DFT results

chromium(110)/spinel-structured zinc aluminate (001) / r2SCAN+rVV10 / equilibrium interface separation deq 1.52 Å
P42/mnm TiO2(100) on F-43m ZnS(110) / r2SCAN+rVV10 with HSE06 band edges / VBO (TiO2 − ZnS) -1.73 eV / CBO (TiO2 − ZnS) -1.76 eV
I-42d CdGeAs2(110) on I-42d CdSiAs2(110), fit 3 / r2SCAN+rVV10 (remark: this method missed its lab check) / VBO (CdGeAs2 − CdSiAs2) 0.25 eV / CBO (CdGeAs2 − CdSiAs2) -0.74 eV
Rb2HgO2(110) on a niobium pentoxide (100) substrate / r2SCAN+rVV10 / W_sep 1.23 J m-2 / shortest film–substrate distance 2.18 Å / interface dipole barrier -3.13 eV
crystalline Hf3TiC4 on amorphous HfO2 with 2 O/nm² between them / r2SCAN with HSE06 band edges (remark: a learned potential made the glass; doubtful) / φBp 4.464 eV
Al3Sc(111) on BeAl2O4(101) (olivine structure) / r2SCAN+rVV10 (remark: this method failed a lab check: a work of adhesion's change between two substrates) / W_sep 1.37 J m-2 / work of adhesion (lesser of the work of separation and twice the metal surface energy) 1.37 J m-2 / contact angle (CA) 95 deg
TaSi2(10-10)/Si(001) contact / HSE06 hybrid DFT (remark: an idealized interface; the same calculation in r2SCAN failed its lab check) / electron barrier height 0.58 eV / hole barrier height 0.57 eV
Rh(001) on KMgF3(110) (cubic perovskite structure) / r2SCAN+rVV10 with HSE06 band edges / φBn 3.83 eV